r2SCAN ΔSCF on r2SCAN+rVV10 geometries gives an N atom (bonded to 2 C and Ti; one of 2 alike) of intact adsorbed Ti(NMe2)4 on Si(100)-p(2×2) (clean, buckled dimers) (areal coverage of 0.85 per square nanometer) (remark: its lab check passed, but had no case like this; partly dissociated, with a bond stretched by over 18%) a N 1s core-electron binding energy (CEBE) from the adsorbate-free substrate's vacuum level on a scale anchored to one measured line of 403.10 eV.
r2SCAN-D4//ωB97X-D3(BJ) gives the gas-phase dissociative ionization e⁻ + HfEt(NMe2) → HfEt + NMe2⁺ + 2 e⁻ (remark: not checked against measurements; the spin-orbit correction may lower a closed shell slightly too much; a ground state's spin is unsure; the ion is taken intact, though it has a lower isomer) a 0 K thermochemical threshold energy of 12.53 eV.
ωB97M-V//ωB97X-D3(BJ) predicts that the gas-phase dissociative electron attachment e⁻ + GaMe(NMe2)2 → GaMe(NMe2) + NMe2⁻ (remark: not checked against measurements) has a 0 K thermochemical threshold energy of 2.73 eV.
LDA gives polar orthorhombic (Pca21) Hf0.5Zr0.5O2 with La on 6.25% of the cation sites and compensating vacancies on 1.56% of the O sites ((001) film at +2% biaxial strain, one quasi-random Hf15Zr15La2O63 cell) (remark: not checked against measurements) an a of 5.330 Å, a cell length b of 5.123 Å and a c of 4.992 Å.
rev-vdW-DF2 gives Si2Cl6 on unpassivated NiAl(110) (coverage 1.08 per nm², reacted: split into Si2Cl5 (on Ni) and Cl (on Al and Ni), 1 Si-Cl bond opened) (remark: the same calculation in r2SCAN+rVV10 missed its lab check; other products may be lower) a ΔE_ads, reactive, from the gas phase (exothermic < 0) of -1.69 eV.
r2SCAN on r2SCAN+rVV10 geometries predicts that a W atom (in Cl3OW; bonded to O and 3 Cl, and to Si of the surface) of reacted WOCl4 (split into Cl3OW (on Ni and Si) and Cl (on Si)) on clean NiSi(010) surface (indexed in Pnma with b as the shortest axis) (areal coverage of 0.89 per square nanometer) (remark: the thin slab distorts; the surface is metastable, as it has a lower form; other products may be lower) has a ground-state q_Bader(W) of 1.57 e, a W Bader charge (core-hole state, incl. hole charge) of 1.12 e and an adsorbate Bader electron gain in the core-hole state (overstates charge transfer) of 1.25.
r2SCAN+rVV10 predicts that InMe3 adsorbed on bare wurtzite ZnO(10-10) (coverage 0.75 per nm², intact) (remark: partly dissociated, with a bond stretched by over 18%; at best metastable, as a reacted form is lower in r2SCAN+rVV10) has a shortest bond from adsorbate In to surface O of 2.17 Å, a shortest bond from adsorbate C to surface Zn of 2.04 Å and a largest adsorption-induced change in In-C bond length of 0.433 Å.
ωB97M-V/SMD//B3LYP-D4 gives Ga-As cleavage by aqueous acetic acid in a Ga(OH)2(H2O)-AsH2 cluster representing GaAs (1 M etchant, 3 more waters treated explicitly, bond from the metal to the incoming group forms first) (remark: this method missed its lab check; includes the metal's uptake of water; the metal may hold too few waters) an electronic energy ΔE of the product complex referenced to the free reactants of -59.6 kJ/mol.
PBEsol ΔSCF on r2SCAN geometries gives the H_i-F_i complex in InGaZnO4 (P2/m) (Ga and Zn ordered in rows, charge 0, atom: Ga with 5 O at 1.90 to 2.08 Å and 1 F at 1.93 Å, 1.9 Å from the defect) (remark: such values missed their lab check, which had only other elements) an E_B(Ga 2p) − E_B(Ga 2p, perfect crystal) of -0.07 eV.
RPBE predicts that off-center H_Al in Al3Zr (I4/mmm) (D0_23-ordered, aluminum site at Wyckoff 4e) (remark: not checked against measurements) has a formation energy relative to the most stable H site in the extreme Al-rich limit, where a native defect has zero formation energy of 1.53 eV, a formation energy relative to the most stable H site in the extreme Zr-rich limit, where a native defect has zero formation energy of 0.63 eV and an E_f − E_f,min for H sites at mid-range chemical potentials of 1.04 eV.
PBE0-D3(BJ) on r2SCAN+rVV10 geometries predicts that the reaction Si-Si + HF → Si-F + H-Si of one molecule with one Si-Si bond in glassy SiO_x at x = 1.75 (Si40O70 structural model) (at one 2.37 Å bond selected for low transition-state energy, attacked Si coordinated by 3 O and 1 Si, leaving Si by 3 O and 1 Si, its other bonds at 107°, 110° and 112° to the breaking bond) (remark: the glass is a bond-switching model) has a calculated zone-center band gap of the bare supercell before adding the molecule of 6.54 eV, a calculated zone-center band gap of the supercell with the intact molecule next to the reaction site of 6.56 eV and a calculated zone-centre energy gap of the cell at the product geometry of 6.59 eV.
rev-vdW-DF2 on r2SCAN+rVV10 geometries predicts that the reaction Si-N + H2 → Si-H + H-N of one molecule with one Si-N bond in hydrogenated amorphous silicon carbonitride (SiCN:H) with 39% H (modelled as Si36N22C28H54) (at one 1.77 Å bond picked for a low product, with the attacked Si bonded to 1 H, 1 N and 2 C, and the leaving N to 1 H and 2 Si at angles of 114° and 121° to the bond) (remark: the same calculation in r2SCAN+rVV10 missed its lab check on reaction energies; the glass is a bond-switching model) has a ΔE_rxn (vs. free molecule + empty glass, negative = favourable) of -0.67 eV.
r2SCAN gives N-doped amorphous In-Ga-O (one N_O, In:Ga = 1:5) (O site, d(Ga–O) = 1.85, 1.90, 1.91 Å in the defect-free cell) (remark: a learned potential made the glass; not checked against measurements, and a related check on crystals missed; a single hole may be bound too weakly; one site in one model) an effective electron–electron correlation energy U of -0.18 eV.
PBE0-D4//rev-vdW-DF2 gives the formation of gas-phase W2Cl10 from crystalline W2Cl10 (hypothetical P-1 molecular crystal with the packing of its Mo counterpart, primitive cell with Z = 1) (remark: the same calculation in rev-vdW-DF2 missed its lab check on differences between like compounds; the crystal's electronic state is unsure) a sublimation energy at 0 K without ZPE of 130.5 kJ/mol, a heat of sublimation at 298 K of 125.6 kJ/mol and a van der Waals (D4) contribution to the static-lattice sublimation energy of 157.9 kJ/mol.
transition-state theory on optB88-vdW//r2SCAN+rVV10 gives H2 adsorbed on β-Si3N4(0001) with 6.0 OH and 6.0 NH per nm², carrying the product of Mo(CO)6 → Mo(CO)5* + CO (at a gas pressure of 10 Pa, in a 1.50 nm² simulation cell) (remark: not checked against measurements; the slab has a lower form) a common logarithm of the fraction of sites occupied by the intact molecule at equilibrium at 250 °C, disregarding reactions of -7.7.
r2SCAN predicts that C_i in Cu (Fm-3m) (energetically preferred site, C with 6 neighboring Cu) (remark: rough, from a coarse k-mesh) has a V_rel of 9.5 Å³.
HSE06 (partly with r2SCAN force constants) + T-matrix and Boltzmann transport predicts that Al_i in Ge (charge state +1, free-carrier scattering neglected, defect concentration 1 × 10²⁰ cm⁻³) (remark: the same calculation in r2SCAN missed its lab check on dopants that give free carriers; from a small supercell, whose images affect the defect strongly) has a LTC at 300 K with a 20 nm boundary MFP of 6.53 W/(m·K), a LTC at 300 K with a 100 nm boundary MFP of 12.7 W/(m·K) and a LTC at 300 K with a 1000 nm boundary MFP of 23.3 W/(m·K).
LAK on r2SCAN geometries gives an O atom (bonded to 3 Zn; to 4 Zn without the defect; 1.71 Å from the defect) at interstitial H (charge +1; as a hydroxyl; nearest metals Zn at 2.4 Å, Zn at 2.4 Å, Zn at 2.6 Å, Zn at 2.8 Å and Zn at 2.8 Å) in amorphous Ga-Zn oxide (Ga:Zn = 1:5) (remark: such values missed their lab check; a learned potential made the glass; includes a lasting rearrangement of the glass) a NQCC C_Q for ¹⁷O of 3.94 MHz.
ωB97X-D3(BJ) gives gaseous AsH(OH) (name: hydrido(hydroxo)arsenic) an ω_1 (harmonic, 6 modes in ascending order) of 403 cm⁻¹, an ω_2 (harmonic, 6 modes in ascending order) of 701 cm⁻¹, an ω_3 (harmonic, 6 modes in ascending order) of 820 cm⁻¹, an ω_4 (harmonic, 6 modes in ascending order) of 1052 cm⁻¹, an ω_5 (harmonic, 6 modes in ascending order) of 2236 cm⁻¹ and an ω_6 (harmonic, 6 modes in ascending order) of 3875 cm⁻¹.
HSE06 on r2SCAN geometries predicts that an interstitial Ca in fluorinated silica glass (SiOF) containing 7% F (averaged over the lowest-energy site in each cell) (remark: not checked against measurements; the glass is a bond-switching model) has a (+2/0) transition level above the valence band of 4.92 eV.
ωB97M-V//ωB97X-D3(BJ) predicts that the gas-phase dissociative electron attachment e⁻ + isoprene → CH2CHCCH2 + CH3⁻ (parent molecule: 2-methyl-1,3-butadiene) (remark: not checked against measurements) has a 0 K thermochemical threshold energy of 3.77 eV.
B3LYP-D4/C-PCM gives the intermediate in the aqueous cleavage of the Si-N bond of Si(NHSiH3)(NH2)2-NH2 (a cluster model of silicon nitride) by HF2⁻ (3 further explicit waters, etchant at 1 mol/L, associative path; at this point: adduct) a Si-N bond distance (bond to the leaving group) of 2.004 Å, a d(Si–F) of the new bond of 1.733 Å and an angle between the newly formed bond and the leaving-group bond of 179 deg.
HSE06 predicts that baddeleyite-type (P21/c) HfO2 with Sn substituting 6.25% of the cations and uncompensated vacancies on 3.12% of the O sites (fully relaxed, single Hf30Sn2O62 SQS) (remark: not checked against measurements) has a calculated band gap E_g (counting any defect levels) of 4.0 eV.
PBEsol + Landauer transport gives the fcc Cu(111)–B20 PdAl(001) contact (lower crystal first, 17:4 ratio of surface cells, max. strain 1.7%, 5° between close-packed directions of adjacent crystals) (remark: the same calculation in r2SCAN missed its lab check on sharp joins of pure metals; an idealized interface) a specific resistance of 2.56 fΩ m², a mean probability of electron backscattering into the lower Cu for incidence from that side of 79.0 %, a mean electron reflection probability, upper PdAl side of 40.6 % and a specific Landauer conductance (per unit area) of 0.2340 ×10¹⁵ S/m².